{"formula": "TiGeSiO6", "sg": "#3", "case": "-3% biaxial strain parallel to (001)", "xc": "MACE-MPA-0 (machine-learned potential)", "E_strained − E_unstrained [meV/atom]": 12.26, "mean in-plane normal stress in the tension-positive convention [GPa]": -3.868}
{"formula": "CdZnO2", "sg": "#115", "case": "+1.5% uniaxial strain parallel to [100]", "xc": "PBE", "E_strained − E_unstrained [meV/atom]": 0.692}